crystal & symmetry & case & theory & ionization potential [eV] \\
\hline
BeZn2S3 & Imm2 & (010) surface, 11.0 Å film & HSE06 & 6.63 \\
(101) LaAgOSe surface & #129 & 11.2 Å film & LDA & 3.40 \\
(001) Rb$_2$CdF$_4$ surface & #139 & 6.9 Å film & r²SCAN & 5.90 \\
BaCu2Te2 & Pnma & (010) surface, 8.8 Å film & HSEsol & 4.39 \\
In3B2PAs4 & Imm2 & (100) surface, 3.8 Å film & r²SCAN & 4.37 \\
(11-20) ε-In$_2$S$_3$ surface & - & 9.9 Å film & LDA & 6.33 \\
AlSiP3 & Pnma & (001) surface, 12.1 Å film & LDA & 5.28 \\
CoCl3 & R-3 & sheet, 2 layers & HSE12s & 8.50 \\
RhClI$_2$ & #12 & free-standing 2D crystal, 2 layers & r²SCAN+D3(BJ) & 5.90 \\
(010) MgZn$_2$S$_3$ surface & #44 & 11.6 Å film & OFR2 & 6.36 \\
(010) SrCaHgAs$_2$ surface & #36 & 17.0 Å film & PBEsol+D3 & 2.39 \\
HfTiS$_2$Se$_2$ & #12 & free-standing 2D crystal, 1 layer & r²SCAN+D3(BJ) & 5.85 \\